Calculated properties

1. Nb₂MoSi₆ (C222, #21): PBEsol mean atomic volume 14 Å^3/atom
2. Fe₄Co (Fmmm, #69), -1% equibiaxial strain in (001): SevenNet-0 (machine-learned potential) (remark: doubtful: it relaxed to a cell whose proportions differ from the given one's by over 8%) mean atomic volume 11 Å^3/atom
3. Ni₂HgSn (P6mm, #183): PET-OMat-S (machine-learned potential) bulk modulus B 104 GPa
4. In₂Sn₂O₇ (Fd-3m, #227), P = 6 GPa: r2SCAN electron effective mass 0.20 m_e
5. SnGe₃Si₂N₈ (Pm, #6), under uniaxial strain of +1.6% in the [010] direction: SevenNet-0 (machine-learned potential) mean atomic volume 13 Å^3/atom
6. boron orthophosphate (P1, #1), -3% (001) biaxial strain, out-of-plane dimension fixed: PBEsol mean nearest-neighbor separation 1.458 Å, shortest center-to-vertex distance in the O coordination polyhedron 1.337 Å, maximum first-shell O–neighbour separation r_max 1.650 Å
7. Ti3Co3SiGe2 (P-6): PBE mean atomic volume 14 Å^3/atom
8. Sc₂In₂SeS₃Te₂, atomically thin sheet: r2SCAN (remark: doubtful) electron affinity χ 5.2 eV
9. LaAl6 (P4/nbm): PBEsol ΔHf -0.2 eV/atom
10. HfV₂Si₃ (Cmmm, #65), with the lattice vectors of HfTi₂Si₃: PBEsol density of electronic states g(E) within roughly 0.2 eV on either side of the Fermi level 0.791 states/eV per atom
11. InGa₃As₃Sb (Cm, #8): r2SCAN mean atomic volume 26 Å^3/atom
12. Y₃Sc₂AlN₆ (P3m1, #156), P3m1-ordered, unlike-pair fraction 7%: LDA (remark: doubtful: it includes the strain energy of another functional's geometry) E − E(P3m1 order, 29% unlike pairs) 13.81 meV/atom
13. Ba₂LaAg₃O₆ (P4/mmm, #123): PBEsol ΔHf -1.7 eV/atom
14. IrPtGe₂ (Pmc2₁, #26), -1.2% equibiaxial strain in (010): PBEsol density of electronic states g(E) within roughly 0.2 eV on either side of the Fermi level 0.162 states/eV per atom
15. tetrachlorostannane (P2/c, #13): GLLB-SC theoretical minimum direct energy gap 4.460 eV
16. Ge₃C (P-4m2, #115): GFN1-xTB (tight binding) Voigt–Reuss–Hill shear modulus 46.76 GPa, Hill-averaged Young's modulus 120.6 GPa, elastic stiffness constant C11 163.7 GPa, elastic stiffness constant C12 56.89 GPa, elastic stiffness constant C13 66.78 GPa, elastic stiffness constant C33 152.1 GPa
17. lanthanum orthoniobate (P-4m2, #115): WC harmonic mean of the directional hole effective masses 6.156 m_e
18. Fe₂PtPdNi₄ (Pmmm, #47), +1% equibiaxial strain in (001): PBEsol maximum first-shell Fe–neighbour separation r_max 2.585 Å, strain component in the direction normal to (001) -1.122 %
19. YIn4N5 (I4/m): r2SCAN mean atomic volume 13 Å^3/atom
20. Ti₄CN₃ (Cmmm, #65), -0.8% equibiaxial strain in (010): PBE theoretical VBM–CBM gap 0.0 eV
21. LiFeF₄ (I4₁/amd, #141), P = 5 GPa: PBEsol (remark: not the ground state) total magnetic moment per atom 0.8 Bohr magnetons per atom
22. CdZn₂S₂Se (P3m1, #156), +1.2% equibiaxial strain in (0001): PBEsol electron effective mass 0.11 m_e
23. CdZn5S3Se3 (P3m1), +2.25% shear strain between [1-100] and [11-20]: PBE harmonic mean of the directional hole effective masses 0.331 m_e, E_strain 1.078 meV/atom, τ_shear 0.675 GPa
24. dicesium selenide (Pnma, #62): HSE06@PBE theoretical minimum direct energy gap 2.665 eV